Simulation summary

| crystal | system | method | remark | solute–vacancy binding energy for an adjacent Nb vacancy (positive = attraction) [eV] |
|---|---|---|---|---|
| substitutional germanium on an niobium site in a-NbN | averaged over sites | PBEsol on r²SCAN geometries | not checked against measurements; a learned potential made the glass; some hops differ from the host atom's; some hops don't start from their lowest state; sites were chosen for an easy hop of the host's atom | -0.22 |
| substitutional indium on an niobium site in a-NbN | averaged over sites | PBEsol on r²SCAN geometries | not checked against measurements; a learned potential made the glass; some hops differ from the host atom's; sites were chosen for an easy hop of the host's atom | 0.37 |
| substitutional bismuth on an niobium site in a-Ni₆₀Nb₄₀ | averaged over sites | r2SCAN | not checked against measurements; a learned potential made the glass; only 1 site gave a value; sites were chosen for an easy hop of the host's atom | 0.10 |